Q: What does r2SCAN+rVV10 give for C14H4N4O2S2 in P21/c?
A: The energy above hull is 292 meV/atom, the cohesive energy is 5.68 eV/atom and the density is 1.88 g/cm³.

Q: What does r2SCAN+U give for La2ZnCoO6 in R-3, #148?
A: The electron mass (in the ab plane) is 1.2 m_e and the electron mass (along c) is 2.0 m_e.